compound	symmetry	case	method	remark	surface energy σ [J m-2]
orthorhombic ruthenium diboride(100)	-	8.6 Å thick film	PBEsol	-	2.9
nickel silicide Ni₅Si₂	Cccm	(110) slab, 10.0 Å thick film	PET-OMat-S (machine-learned potential)	-	1.8
TiVW intermetallic	P4/nmm	(100) slab, 9.3 Å thick film	HSE06	doubtful: it includes the strain energy of another functional's geometry	2.6
TiCu₂ intermetallic	P6/mmm	(101̄0) slab, 14.5 Å thick film	HSE06	doubtful: it includes the strain energy of another functional's geometry	2.0
Ag₂SbTe₂Se(110)	Cmc2₁	12.4 Å thick film	MACE-MPA-0 (machine-learned potential)	-	0.1
Pt2Te	P63/mmc	(10-10) surface, 13.5 Å film	PBEsol	-	1.5
Au₂Ag₃In₂ intermetallic	C2/m	(001) slab, 13.1 Å thick film	WC	doubtful: it includes the strain energy of another functional's geometry	0.9
ordered ZnSe₀.₂Te₀.₈(100)	I4̄m2	4.2 Å thick film	HSE06	-	0.2